DFT results

InP (P-6m2) by GFN1-xTB (tight binding) -> energy relative to zinc blende 171.1 meV atom⁻¹
B1 BeTe by LDA (remark: doubtful: it includes the strain energy of another functional's geometry) -> energy relative to zinc blende 463.8 meV atom⁻¹